Computed values

formula, space group, system, functional, remark, result
Hf3Te2, I4/mmm, dilute Ta solute, r²SCAN+rVV10, it replaces Hf; with a chemical potential of -0.29 eV for the replaced atom, enthalpy of solution from the pure element -0.02 eV
3R-MoSe2, R3m, "As on Se's site, site 3a at 0 0 0.42, in the growth that favours it most", r²SCAN+rVV10 with HSE06 band edges, -, formation energy ΔE_f with the Fermi level at the center of the bandgap 0.31 eV
Y0.375Gd0.625AlO3, Pnma, random solid solution, r2SCAN meta-GGA, -, average magnitude of the local Gd spin moment (atomic spheres) 6.86 Bohr magnetons
type-I clathrate Ba4Si23, -, dilute Si-site C, r2SCAN meta-GGA, -, solution energy referenced to the solute chemical potential at saturation 1.50 eV; ΔV 1.0 Å³ per solute atom
perovskite TbRhO3(001) slab, -, "2 O termination above O, from the bulk band edges", HSE06 hybrid DFT, 4f levels left out, ionization potential 5.8 eV
rhombohedral CdInSbTe, R3m, "Te-site F, in the growth that favours it most", r²SCAN+rVV10 with HSE06 band edges, -, defect formation energy of the +1 charge state for E_F at the valence band edge 0.83 eV; defect formation energy of the -1 charge state for E_F at the valence band edge 2.09 eV
defect chalcopyrite zinc gallium selenide, -, "neutral Ga monovacancy, site 2c at 0 0.5 0.25, Ga-rich", r2SCAN meta-GGA, -, unrelaxed defect formation energy 4.75 eV; total magnetic moment change ΔM 1 Bohr magnetons
tetragonal Cu2GaAlTe4(001) slab, I-4, "Ga (out of CuGa) termination above 2 Te, from the bulk band edges", HSE06 hybrid DFT, -, ionization potential 5.0 eV